First-principles data

| crystal | case | functional | remark | result |
|---|---|---|---|---|
| α-cristobalite SiO2(101) with a surface fluorine density of 4.9 nm⁻² | etch step (*O)3SiF + CHF3(g) → (*O)2SiF2 + *OCHF2 (CHF3 breaking the Si-O back bond), lateral cell size: 1.63 nm² | HSE06-D3(BJ)//r2SCAN+rVV10 with a ωB97M-V cluster correction | not checked against measurements | binding energy of the reactant to the surface (negative if bound) -0.20 eV; product energy relative to the separated reactants 0.56 eV |
| H-covered Si(001)-2×1 | reaction GeCl4(g) + H* → GeCl3* + HCl(g) (exchange with a surface group; the two bonds swap partners) at a surface Si atom, 2.36 nm² cell | rev-vdW-DF2//r2SCAN+rVV10 | not checked against measurements | binding energy before reaction (negative if bound) -0.32 eV; reaction energy ΔE, separated reactants → separated products -0.36 eV; energy of the adsorbed products relative to the separated reactants, before desorption -0.51 eV; energy needed to release the adsorbed product into the gas phase 0.15 eV |
| Ge(100)-(2×1):Cl with one Cl on each dimer atom | etch step (*Ge)2GeCl2 + HCl(g) → (*Ge)GeCl3 + *GeH (HCl breaking the Ge-Ge back bond; once the site has reacted with 1 HCl), in-plane supercell area: 1.28 nm2 | rev-vdW-DF2//r2SCAN+rVV10 | not checked against measurements; includes the strain of a crowded layer | initial-state adsorption energy E_ads (negative values indicate binding) -0.17 eV; reaction energy relative to the separated reactants -0.08 eV |
| Si0.5Ge0.5(100)-(2×1) with one Cl per dimer atom | etch step (*Si)SiCl3 + HCl(g) → *SiH + SiCl4(g) (HCl breaking the last Si-Si back bond; once the site has reacted with 2 HCl), in-plane supercell area: 1.22 nm2 | HSE06-D3(BJ)//r2SCAN+rVV10 | not checked against measurements; includes the strain of a crowded layer; one random arrangement of the alloy | initial-state adsorption energy E_ads (negative values indicate binding) -0.18 eV; overall reaction energy, separated reactants to separated products -1.23 eV; ΔE from separated reactants to adsorbed products, prior to desorption -1.78 eV; energy of the desorbed gaseous product relative to its adsorbed state 0.55 eV |
| β-Si3N4(0001) with 6.0 NH2 and 6.0 NH per nm² | reaction N-H* + W(NtBu)2(NMe2)2 → N-W(NtBu)2(NMe2)* + HNMe2 (first ligand exchange), 1.50 nm² cell | ωB97M-V//r2SCAN+rVV10 | not checked against measurements | binding energy before reaction (negative if bound) -0.90 eV; reaction energy ΔE, separated reactants → separated products -0.72 eV; reaction energy at the most stable site found, from separated reactants to separated products -0.80 eV; energy of the adsorbed products relative to the separated reactants, before desorption -0.74 eV; energy needed to release the adsorbed product into the gas phase 0.02 eV |
| amorphous HfO2 with 6.7 F per nm² | ligand transfer F* + Al(CH3)3 → CH3* + AlF(CH3)2, which hands CH3 to a top Hf atom (originally bonded to 5 F and 1 O), 1.19 nm² cell | ωB97M-V//r2SCAN+rVV10 | not checked against measurements; one patch of a glass that a learned potential made; the surface is metastable, as it has a lower form | initial-state adsorption energy E_ads (negative values indicate binding) -1.21 eV; overall reaction energy, separated reactants to separated products 0.15 eV; ΔE from separated reactants to adsorbed products, prior to desorption -1.53 eV; energy of the desorbed gaseous product relative to its adsorbed state 1.68 eV |
| otherwise H-covered 4H-SiC(11-20) | reaction SiH4(g) → SiH3* + H* (dissociative adsorption; SiH3 goes to the C atom and H to the Si atom) at two bonded surface atoms (bare Si and bare C), 1.07 nm² cell | rev-vdW-DF2//r2SCAN+rVV10 | not checked against measurements | binding energy before reaction (negative if bound) -0.35 eV; reaction energy from separated reactants to product -2.54 eV |
| (01-12) InF3 | ligand transfer F* + Si(CH3)4 → CH3* + SiF(CH3)3, which hands CH3 to a top In atom (originally bonded to 6 F), in-plane supercell area: 1.17 nm2 | rev-vdW-DF2//r2SCAN+rVV10 | not checked against measurements | initial-state adsorption energy E_ads (negative values indicate binding) -0.33 eV; overall reaction energy, separated reactants to separated products -0.24 eV; ΔE from separated reactants to adsorbed products, prior to desorption -1.09 eV; energy of the desorbed gaseous product relative to its adsorbed state 0.85 eV |
| fluorinated (-111) facet of m-ZrO2 carrying 18.0 F per square nanometre | ligand transfer F* + SiCl4 → Cl* + SiFCl3, which hands Cl to a top Zr atom (originally bonded to 5 F and 3 O), in-plane supercell area: 1.33 nm2 | ωB97M-V//r2SCAN+rVV10 | not checked against measurements; the starting site has a lower form; the surface is metastable, as it has a lower form | initial-state adsorption energy E_ads (negative values indicate binding) -0.49 eV; overall reaction energy, separated reactants to separated products -0.12 eV; ΔE from separated reactants to adsorbed products, prior to desorption -0.16 eV |
| (001) SnF4 | ligand transfer F* + Si(CH3)4 → CH3* + SiF(CH3)3, which hands CH3 to a top Sn atom (originally bonded to 6 F), in-plane supercell area: 1.65 nm2 | rev-vdW-DF2//r2SCAN+rVV10 | not checked against measurements | initial-state adsorption energy E_ads (negative values indicate binding) -0.24 eV; overall reaction energy, separated reactants to separated products -1.56 eV |
| hydroxylated α-Al2O3(0001), with 15.3 bridging OH per nm² | reaction OH* + EtSH → SEt* + H2O (surface group's replacement), 1.37 nm² cell | RPBE//r2SCAN+rVV10 | not checked against measurements | binding energy before reaction (negative if bound) 0.16 eV; reaction energy at the most stable site found, from separated reactants to separated products 1.44 eV |
| β-ZrF4(100) with one added ZrF4 unit | ligand transfer F* + Hacac → acac* + HF, which hands acac to the added Zr atom (originally bonded to 6 F), 1.54 nm² cell | ωB97M-V//r2SCAN+rVV10 | not checked against measurements | initial-state adsorption energy E_ads (negative values indicate binding) -1.69 eV; ΔE (separated reactants → separated products, most stable surface structure found) -0.94 eV |